Crystal & Symmetry & Case & Functional & Remark & ΔE$_f$ [eV] \\
\hline
tetragonal Ir$_3$Cu & P4/mmm & Cu$_\text{Ir}^{×}$ (next to 12 Ir), in the copper-rich limit, using a cell of 32 atoms & HSE06 & doubtful: it includes the strain energy of another functional's geometry & 1.19 \\